DFT results

Formula, Space group, System, Theory, Result
TeSe2, R-3m, "sheet, 3 layers", HSE06+D3, average nearest-neighbour interatomic distance 2.790 Å; thickness between the outermost atoms 15.82 Å; mean spacing of neighbouring layers 6.273 Å
TaMoS₂Se₂, "Pmc2₁, No. 26", "two-dimensional crystal, number of layers: 4", r2SCAN+D3(BJ), average nearest-neighbour interatomic distance 2.462 Å; thickness between the outermost atoms 22.44 Å; mean spacing of neighbouring layers 6.341 Å
Fe₂Pd₈Au, -, "(001) surface slab, thickness ≈ 12 Å, indices referred to the ordered cell, Cu substituted for the outermost Pd", PBEsol, average nearest-neighbour interatomic distance 2.566 Å; thickness between the outermost atoms 10.83 Å; substituent–host nearest-neighbor distance in the film 2.539 Å
Cu2Sn3, -, "(0001) film, about 8 Å thick, with Ag for the outermost Cu", PBEsol, average nearest-neighbour interatomic distance 2.596 Å; thickness between the outermost atoms 7.703 Å; substituent–host nearest-neighbor distance in the film 2.523 Å
Y₃RhGa₃Sn₂, "P6̄2m, No. 189", "(101̄0) face, 18.6-Å-thick slab", r2SCAN, average nearest-neighbour interatomic distance 2.762 Å; slab thickness d between the centres of the outermost atoms 17.06 Å; separation of the closest pair of atoms 2.584 Å
B₄CO₄, "I4̄, No. 82", "(1 1 0) face, 4.0-Å-thick slab", HSE06, average nearest-neighbour interatomic distance 1.370 Å; slab thickness d between the centres of the outermost atoms 3.288 Å; separation of the closest pair of atoms 1.332 Å
AuAg₅Zn₆, "C2/m, No. 12", "(1 0 0) face, 20.3-Å-thick slab", r2SCAN, average nearest-neighbour interatomic distance 2.700 Å; slab thickness d between the centres of the outermost atoms 18.47 Å; separation of the closest pair of atoms 2.654 Å
LaRhGa, P-62m, "(10-10) surface, 6.1 Å film", r2SCAN, average nearest-neighbour interatomic distance 2.707 Å; slab thickness d between the centres of the outermost atoms 4.951 Å; separation of the closest pair of atoms 2.580 Å
Pt3Si, Pnma, "(001) surface, 8.3 Å film", r2SCAN, average nearest-neighbour interatomic distance 2.342 Å; slab thickness d between the centres of the outermost atoms 7.177 Å; separation of the closest pair of atoms 2.260 Å
Sc₄FeZn₃, "P4/mmm, No. 123", "(1 1 0) face, 11.3-Å-thick slab", PBEsol, average nearest-neighbour interatomic distance 2.724 Å; slab thickness d between the centres of the outermost atoms 9.275 Å; separation of the closest pair of atoms 2.515 Å
SrMg₂As₂, "P3̄m1, No. 164", "(101̄1) face, 16.9-Å-thick slab", HSE06, average nearest-neighbour interatomic distance 2.756 Å; slab thickness d between the centres of the outermost atoms 14.94 Å; separation of the closest pair of atoms 2.590 Å
Rb₂NaMnO₄, "P2₁/m, No. 11", "(0 1 0) face, 11.9-Å-thick slab", HSE06, average nearest-neighbour interatomic distance 2.038 Å; slab thickness d between the centres of the outermost atoms 10.98 Å; separation of the closest pair of atoms 1.657 Å
TiZn₆, "R3̄m, No. 166", "(0001) face, 6.9-Å-thick slab", r2SCAN, average nearest-neighbour interatomic distance 2.479 Å; slab thickness d between the centres of the outermost atoms 5.107 Å; separation of the closest pair of atoms 2.424 Å
YSc2N3, P21/m, "(100) surface, 5.6 Å film", HSE06, average nearest-neighbour interatomic distance 2.068 Å; slab thickness d between the centres of the outermost atoms 4.336 Å; separation of the closest pair of atoms 1.998 Å
Ga3NPAs, Imm2, "(010) surface, 7.4 Å film", HSE06, average nearest-neighbour interatomic distance 2.145 Å; slab thickness d between the centres of the outermost atoms 6.237 Å; separation of the closest pair of atoms 1.914 Å
Pt3Ni, I4/mmm, "(100) surface, 7.7 Å film", PBEsol, average nearest-neighbour interatomic distance 2.627 Å; slab thickness d between the centres of the outermost atoms 5.663 Å; separation of the closest pair of atoms 2.589 Å